Crystal, Symmetry, Theory, E_f [eV atom⁻¹]
CSeTi2, P6_3/mmc, DFT-r2SCAN, -1.22
MoO4Zr, I4_1/amd, r²SCAN+rVV10, -2.86
La4O8Pt, C2/m, r²SCAN+U+rVV10, -3.05
CaGa2P2, P6_3/mmc, r²SCAN+rVV10, -0.81